{"compound": "zircon-type LuVO4", "space_group": "I41/amd", "system": "Ga substituting for V, 1 in 6", "method": "r2SCAN+rVV10", "net magnetic moment of the simulation cell (spin only) [Bohr magnetons]": 2, "highest spin moment of any atom [Bohr magnetons]": 0.369}
{"compound": "Rb2CdSn", "space_group": "Cmcm", "system": "neutral Sn vacancy, 32-atom cell", "method": "r2SCAN+D3(BJ)", "remark": "doubtful: the moment doesn't fit the electron count, so bands are partly filled on this k-mesh", "net magnetic moment of the simulation cell (spin only) [Bohr magnetons]": 0.754, "highest spin moment of any atom [Bohr magnetons]": 0.042}
{"compound": "monoclinic HfS3 (hafnium trisulphide)", "space_group": "No. 11", "system": "substitutional antimony impurity at the sulfur site (site 3 of 3), 1 in 24", "method": "r2SCAN+D3(BJ)", "net magnetic moment of the simulation cell (spin only) [Bohr magnetons]": 1, "highest spin moment of any atom [Bohr magnetons]": 0.315}
{"compound": "Rb2SrCdAs2", "space_group": "P-4m2", "system": "Li substituting for Cd, 1 in 4", "method": "GGA-PBEsol", "net magnetic moment of the simulation cell (spin only) [Bohr magnetons]": 0.992, "highest spin moment of any atom [Bohr magnetons]": 0.114}